monoclinic ZrO2 (space group P21/c), Pt on Zr's site, charge +1, spin 1/2, about C1 symmetry, nucleus: Zr with 7 O at 2.03 to 2.38 Å, 2.38 Å from the atom with the most spin; HSE06 hybrid DFT (remark: hardly checked against measurements for such a metal; the isotropic part is numerically unsure by about 3 MHz; the isotropic part lacks core polarization); ⁹¹Zr hyperfine interaction tensor eigenvalue closest to zero 5.17 MHz; intermediate-magnitude principal value of the ⁹¹Zr hyperfine tensor 5.57 MHz; ⁹¹Zr hyperfine interaction tensor eigenvalue of greatest magnitude 6.39 MHz
reaction Ru(acac)2(CO)2* → Ru(acac)(CO)2* + acac* on Al-terminated RuAl(100) precovered with 11.2 H per nm², 1.61 nm² cell, acac: acetylacetonate; rev-vdW-DF2 (remark: this method missed its lab check on clean surfaces' barriers; the clean surface was searched harder than the layer; the saddle is mainly another motion than the bond's breaking; it binds differently on the clean surface); change in apparent activation energy relative to the clean surface, both measured from the gas phase -0.98 eV
Si (space group Fd-3m, no. 227), (111) cleavage through a layer of substitutional Ge on Si sites, 7.8 Ge per nm² or 1 per primitive cell of the plane, neutral cell, cut between atomic planes 2.36 Å apart; r2SCAN meta-GGA; largest local moment μ_max for a cleavage gap opened by 1.4 Å without relaxation 0.13 Bohr magnetons; largest local moment μ_max for a cleavage gap opened by 2.2 Å without relaxation 0.29 Bohr magnetons; largest site magnetic moment with the two halves moved rigidly far apart 0.31 Bohr magnetons
gas-phase reaction in which H2S adds oxidatively to the acetylacetonato complex Rh(acac)(CO) to produce RhH(acac)(SH)(CO), acac: acetylacetonate; ωB97X-D3(BJ); molar reaction entropy Δ_rS at T = 298 K and p = 1 bar -154.1 J/(mol K); zero-point energy correction to the reaction enthalpy 8.0 kJ/mol
aqueous [In(C6H18N4)(H2O)2]³⁺, distorted octahedral, singlet, ligand bound by 4 amine N; ligand, in any protonation state: triethylenetetramine; B3LYP-D4/C-PCM with no outer waters; bond length r(O-H) at the H bearing the most positive charge 0.973 Å; zero-point vibrational energy (ZPVE) 832.4 kJ/mol; coordination number of In 6
V_O near the Al2SiO5/GaN(0001) interface, 5.0 Å into the amorphous Al2SiO5 from interface 1, the Ga face, (0001), of GaN against Al2SiO5, at a site bonded to 2 Al + 1 Si, Fermi level at the VBM of GaN, against O2 molecules; HSE06 hybrid DFT (remark: one site in one model; not checked against measurements); formation energy, charge state +1 3.69 eV; formation energy, charge state 0 5.67 eV
V_O defect in the interface region of a-ZrO2 on a-Al2O3, 0.1 Å into the amorphous Al2O3 from interface 1, total charge +2, reaction: H in the O vacancy + H on a nearby anion → the vacancy + H2; HISS (remark: one path at one site in one model; the vacancy has moved by the end; may include a change elsewhere in the stack; not checked against measurements); E_a,rev 1.11 eV; reaction energy ΔE_r (E_FS − E_IS) -0.69 eV
OC(O)CC(O)O* → CC(O)O* + CO2* on Ir(100); harmonic transition-state theory on r2SCAN+rVV10//rev-vdW-DF2 (remark: the same calculation in rev-vdW-DF2 missed its lab check on barriers); log10(k_1/s⁻¹), forward step, T = 200 °C 0.4; log10(k_1/s⁻¹), forward step, T = 300 °C 2.7; log10(k_1/s⁻¹), forward step, T = 400 °C 4.4; log10 of the reverse rate constant in s⁻¹ at 300 °C, per site at unit coverages 4.5
ordered Ga0.75Al0.25P (space group P-43m, no. 215), H in an interstitial position (H_i), an ordered alloy; r2SCAN meta-GGA; Bader charge on H for defect charge state q = +1 -0.55 e; Bader charge on H for defect charge state q = -1 -0.70 e
initially bare NiSi(010), in the setting Pnma, whose b is the shortest axis, after adsorbing 14.2 S per nm², 1.13 nm² cell; r2SCAN+rVV10 (remark: a rebuilt layer, which a real surface needn't reach; from a provisional projection; the starting surface has a lower form); average ICOHP of intact back bonds to Ni and Si before modification, for surface Si that bonds to 1 added S -2.22 eV; average ICOHP per intact back bond to Ni or Si on the modified surface, for surface Si coordinated by 1 added S -2.31 eV
amorphous InGaO_x (In/Ga = 1/2), Ga atom (bonded to 5 O; to 4 O without the defect; 3.01 Å from the defect) at an O vacancy holding two H (charge 0; as two H on metals; the missing O was bonded to 3 Ga; nearest metals Ga at 1.9 Å, Ga at 2.3 Å, Ga at 2.7 Å, Ga at 3.0 Å and Ga at 3.3 Å); r2SCAN meta-GGA (remark: such values missed their lab check; a learned potential made the glass; includes a lasting rearrangement of the glass); ⁷¹Ga quadrupolar coupling constant C_Q 31.1 MHz; η_Q 0.38
In_As near the HfO2/InAs(001) interface with In termination of the InAs, 5.0 Å into the InAs from interface 2, the lower cation-terminated (001) face of InAs against HfO2, at a site bonded to 4 In; HSE06 hybrid DFT (remark: one site in one model; one charge is only metastable; this method missed its lab check); defect level (0/-1) above E_V of a-HfO2 2.57 eV; (0/-1) charge transition level below the CBM of amorphous HfO2 2.99 eV; Fermi level position above the InAs VBM where the stable charge state changes between -1 and -2 0.78 eV; depth of the (-1/-2) level below the InAs conduction band minimum -0.54 eV; defect level (-1/-2) above E_V of a-HfO2 2.88 eV; (-1/-2) charge transition level below the CBM of amorphous HfO2 2.67 eV
F occupying the oxygen site in amorphous 1:1:2 In-Ga-Zn oxide, at an O site originally bonded to In at 2.04 Å, Zn at 2.07 Å, Zn at 2.10 Å, In at 2.17 Å, Fermi level at the conduction band minimum, against ½F2 and ½O2; HISS (remark: a learned potential made the glass; not checked against measurements; one site in one model); formation energy of the defect in the +1 charge state -0.91 eV
amorphous SiO2 with 4.1 OH per nm², band of the Si-O stretch of OH bonded to Hf and Si (one mode per cell) at the reacting site after the step O-H* + (O)2Hf(NEtMe)2* → (O)3Hf(NEtMe)* + HNEtMe (earlier: Hf(NEtMe)4 binds at O-H and loses NEtMe as HNEtMe, then the grafted group loses NEtMe as HNEtMe to another O-H), 1.5 nm² cell; r2SCAN+rVV10 (remark: one small patch, and a learned potential made the glass; the product may have lower forms); bond length averaged over the stretching bonds 1.656 Å; longitudinal interatomic force constant (Cartesian IFC) of the bond 20.7 eV/Å²
Y/W co-substituted Pca2₁ ZrO2 (Y on 6.25% of cation sites, W on 3.12% of cation sites), stress-free, one quasi-random Zr29Y2WO64 cell; HSE06 hybrid DFT (remark: not checked against measurements); calculated band-gap energy (counting any defect levels) 4.17 eV
reaction CoCp(CO)2* → Co(cyclo[CCHCHCHCH])(CO)2* + H* on Co/Si-terminated CoSi(100) precovered with 14.1 Si per nm², 1.56 nm² cell; harmonic transition-state theory on RPBE//rev-vdW-DF2 (remark: the barrier may be too high, as the path starts above the reactants' lowest state; the surface itself rearranges; may be too fast, as any rise to the separated fragments isn't counted); log10 of the reaction probability per incident gas molecule at 300 °C -16.0
clean Cu2O(111) surface, recoil ejection of Cu from the surface, kick along the outward normal to the Cu atom, which has 1 Cu-O bond to the surface and lies 1.23 Å below the highest atom, 1.24 nm² cell at 0 K; r2SCAN+rVV10 on r2SCAN geometries (remark: not checked against measurements); unrelaxed binding energy of Cu (cost of removal as a neutral atom, all atoms fixed) 3.97 eV
one Br atom on free-standing monolayer 1H-MoS2 with two S vacancies, one in each face and as close as they can be, at the transition state for passing through; HSE06-D3(BJ) on r2SCAN+rVV10 geometries (remark: bonds of the sheet break open; new bonds form within the sheet); total magnetic moment 1 Bohr magnetons; largest absolute site moment pointing against the main moment, in its PAW sphere 0.30 Bohr magnetons; max. local moment magnitude (PAW sphere) 1.06 Bohr magnetons; calculated E_g at Γ (79-atom periodic sheet) 0.95 eV
aqueous cleavage of the Si-Si bond of SiH(OSiH3)(SiH3)-SiH3 (a cluster model of silicon's native oxide) by water (helped by NH3), 3 further explicit waters, etchant at 1 mol/L, associative path; ωB97M-V/SMD//B3LYP-D4 (remark: this method missed its lab check); gas-phase ΔE_el part of the activation Gibbs energy at 25 °C 61.0 kJ/mol; continuum solvation term of the activation Gibbs energy ΔG‡ at 25 °C -79.1 kJ/mol; zero-point vibrational energy (ZPVE) contribution to the Gibbs energy of activation at 25 °C 11.2 kJ/mol; thermal enthalpy part of the Gibbs energy barrier at 25 °C -2.0 kJ/mol; entropic contribution (−TΔS‡) to the Gibbs free energy of activation at 25 °C 60.8 kJ/mol
elementary step Ta(CH3)(NH)Cl* → Ta(CH3)(NH)* + Cl* on the N-terminated (10-11) surface of ε-phase TaN; RPBE//rev-vdW-DF2 (remark: an earlier saddle may be higher); barrier height from the adsorbed reactant to the transition state 1.00 eV
fourth transition state (TS4) of water attack, assisted by H3PO4, on the Si-N bond of the silicon nitride model cluster Si(NH2)3-N(SiH3)2 in aqueous solution, 3 further explicit waters, etchant at 1 mol/L, associative path; at this point: Si-O forms; B3LYP-D4/C-PCM; length of the Si–N bond to the leaving group 1.727 Å; absolute value of the imaginary frequency 101 cm⁻¹; forming Si–O bond distance 2.893 Å; ∠(incoming group···central atom–leaving group) 171 °
interstitial O near the interface of amorphous Al2O3 on amorphous InGaZn4O7, 6.4 Å into the amorphous InGaZn4O7 from interface 2, bonded to 3 In at charge 0, bonded to 3 In at charge -2; HISS (remark: one site in one model; shallow levels aren't counted; includes a wider rearrangement of the stack; the defect moves or rebonds away from this site; its depth differs with its charge); equilibrium charge state for E_F = E_VBM of a-InGaZn4O7 0.00 e; thermodynamically stable charge state for E_F at the a-InGaZn4O7 CBM -2 e
gaseous V(NMe2)2, name: bis(dimethylamido)vanadium; binary-encounter-Bethe (BEB) theory on Hartree-Fock orbitals with an ωB97M-V threshold (remark: not checked against measurements); Maxwellian-averaged ionization rate coefficient at an electron temperature of 2 eV 9.5e-16 m³/s
(111) face of TiN with NH filling all positions of the missing next nitrogen layer, F atom (bonded to Ti of the surface; accepting an H bond from N; one of 2 alike) of reacted F2 (split into 2 × F (on Ti)), coverage 1.08 per nm²; r2SCAN on r2SCAN+rVV10 geometries (remark: an idealized termination; other products may be lower); Bader atomic charge q(F) in the electronic ground state -0.70 e; net Bader charge of the core-ionized fluorine atom, core-hole charge included 0.00 e; adsorbate's uptake of Bader electrons in response to core ionisation (overstates the charge transfer) 0.32; initial-state F 1s CLS range over like atoms (max − min) 0.17 eV